First-principles data

BaPtP (P213) | r2SCAN meta-GGA | Drude plasma frequency calculated with r2SCAN: 1.66 eV | ρ(300 K) for 8 nm × 8 nm wire from r2SCAN: 201.2 μΩ cm | r2SCAN electron-phonon resistivity at 77 K in the Ziman approximation: 21.18 μΩ cm | phonon-limited TCR at 300 K: 0.37 % per K | Drude mean free time of electrons at 300 K from the r2SCAN functional: 13.0 fs | resistivity ratio of the least conductive to the most conductive direction at the r2SCAN level: 1
BaCu8As4 (I4/m) | r2SCAN meta-GGA | solar absorptivity of a planar surface: 53 % | quasi-static Q_LSPR (−ε1/ε2) at 555 nm: 0.00 | reflectance R at λ = 555 nm: 44 % | visible light transmittance of a film 10 nm thick: 29 % | difference in reflectivity between polarization directions at a wavelength of 555 nm: 11 points | second-highest principal plasma energy divided by the highest: 0.55
SrAg2Sb2 (C2/m) | DFT (PBEsol) | mass density: 7.16 g/cm³ | density of states at the Fermi energy: 0.18 per eV per atom
petedunnite (CaZnSi2O6) (C2/c) | DD-r2SCANH with spin-orbit coupling | Eg^dir − Eg (DD-r2SCANH): 0.20 eV
V3BC2 (Cmcm) | r2SCAN meta-GGA | average volume per atom: 9 Å3/atom
Na4Tl15Te20 (C2) | r2SCAN+rVV10 | formation energy: -0.3 eV/atom
KMn2SbSe (I4mm) | r2SCAN+rVV10 | effective mass of electrons: 1.32 m_e
Ge5Te4Br2 (Cm) | optB86b-vdW | formation energy: -0.2 eV/atom
CaTc2Si2 (I4/mmm) | r2SCAN with the coupling to phonons | linear specific heat coefficient at the r2SCAN level: 14.95 mJ/(mol K²)
Cu2ZnSiS4 (Pc) | r2SCAN+rVV10 | net magnetization: 0.0 μB per atom
Li3In2 (R-3m) | r2SCAN meta-GGA | mass density: 4.39 g/cm³ | energy above the convex hull of competing phases: -7 meV/atom | cohesive energy (E_coh): 2.28 eV/atom | density of states at the Fermi energy: 0.20 per eV per atom
NaCaTi2VSiO10 (P21) | r2SCAN meta-GGA | average volume per atom: 12 Å3/atom
wollastonite (CaSiO3) (P-1) | r2SCAN meta-GGA | electronic part of the relative permittivity (εel): 2.71 | frequency of the lowest-lying optical mode: 81 cm⁻¹ | highest Γ-point phonon frequency including LO–TO splitting: 1135 cm⁻¹ | reciprocal effective permittivity for polarons (1/ε∞ − 1/ε0): 0.227
Lu3Ir3H (Pmmm) | r2SCAN+rVV10 | net magnetization: 0.0 μB per atom
HfTiCl4 (P1) | HSE06 hybrid DFT | theoretical VBM–CBM gap: 1.1 eV
BiInS3 (R3m) | rev-vdW-DF2 | average volume per atom: 26 Å3/atom
HfTiSi (I4/mmm) | DFT (PBEsol) | formation energy: -0.8 eV/atom
SiAsCl (Pmn21) | r2SCAN, of the electrons alone | optical anisotropy Δn: 0.593 | real part of the refractive index: 2.335
SrLaAlSnO6 (R3) | r2SCAN meta-GGA | effective mass of electrons: 0.52 m_e
K4SeS (I41/amd) | HSE06 hybrid DFT | theoretical VBM–CBM gap: 3.1 eV
CaYCo4B4 (P4/mmm) | r2SCAN meta-GGA | solar absorptivity of a planar surface: 51 % | quasi-static Q_LSPR (−ε1/ε2) at 633 nm: 0.00 | reflectance R at λ = 633 nm: 43 % | difference in reflectivity between polarization directions at a wavelength of 633 nm: 16 points | second-highest principal plasma energy divided by the highest: 1
YIrP (P213) | r2SCAN meta-GGA | formation energy: -1.4 eV/atom
Sr2H2IBr (P4/nmm) | r2SCAN+rVV10 | largest Brillouin scattering figure of merit n⁷p²/ρv: 417.4 10⁻⁹ m² s/kg | dn_avg/dP: 34.07 10⁻³ per GPa | maximum stress-optic coefficient: 18.17 per TPa | maximum acousto-optic figure of merit M2 for longitudinal waves: 83.1 10⁻¹⁵ s³/kg
Cs2BiH (Pnma) | G0W0 with spin-orbit coupling | theoretical VBM–CBM gap: 1.8 eV